Computed values

1. monoclinic ZrPbO$_4$ (11$\bar{1}$) surface in #13, on: cation: r2SCAN (remark: with the H2O split) adsorption energy for H$_2$O bound to a cationic metal or metalloid centre -1.62 eV, ΔΔE_ads(H$_2$O − NH$_3$) at a metal/metalloid ion site 0.00 eV
2. ZrGeO4 in I41/a, (001) surface: r2SCAN adsorption energy for H$_2$O bound to a cationic metal or metalloid centre -1.00 eV, adsorption energy for NH$_3$ bound to a cationic metal or metalloid centre -1.05 eV, ΔΔE_ads(H$_2$O − NH$_3$) at a metal/metalloid ion site 0.05 eV
3. orthorhombic CrSmO$_3$ (121) surface: r2SCAN+U (remark: with the H2O split) adsorption energy for H$_2$O bound to a cationic metal or metalloid centre -2.27 eV, ΔΔE_ads(H$_2$O − NH$_3$) at a metal/metalloid ion site -0.83 eV
4. trigonal FeLaTeO$_6$ (0001) surface in #163, on: cation: r2SCAN+U (remark: with the H2O split) adsorption energy for H$_2$O bound to a cationic metal or metalloid centre -1.66 eV, ΔΔE_ads(CO − H$_2$O) at a metal/metalloid ion site 1.26 eV